Simulation summary

Within r²SCAN+D4, AgMg2GaSe4 (Pmn21) (+3.6% biaxial strain in the (010) plane) is found to have a calculated electronic band gap of 1.78 eV.
Within PBEsol, TaScSbP (P-6m2) (ordered P-6m2 structure with 30% unlike-atom pairs) is found to have a calculated electronic band gap of 0.00 eV.
Within PBE, Co4YB (P6/mmm) (ferromagnetic) is found to have a calculated electronic band gap of 0.00 eV.
ordered Ge0.5Si0.5O2 (P-3m1) was studied in PBEsol, where its calculated electronic band gap equals 3.88 eV.
Within B3LYP, Al3InP4 (P-43m) is found to have a calculated electronic band gap of 3.05 eV.
Within r²SCAN+rVV10, MoTaSe4 (P-3m1) (biaxially strained by +1.5% in the (0001) plane) is found to have a calculated electronic band gap of 0.00 eV.
Within HSE03, a free-standing 2D crystal of PtSSe is found to have a calculated electronic band gap of 2.17 eV.
W3VS5Se3 (P3m1) was studied in optB88-vdW, where its calculated electronic band gap equals 0.00 eV.
WNi (R-3m) was studied in PW91, where its calculated electronic band gap equals 0.00 eV.
Within PBEsol, Sn2Cu3Co3 (Pmm2) (uniaxial [010] strain of -0.75%) is found to have a calculated electronic band gap of 0.00 eV.
Within GFN1-xTB (tight binding), a free-standing 2D crystal of ordered W0.5Mo0.5Se2 (ε_biax = -2.4% in plane) is found to have a calculated electronic band gap of 1.74 eV.
Zr2BiLiSe6 (Pmm2) (under 1 GPa pressure) was studied in PBE0, where its calculated electronic band gap equals 1.73 eV.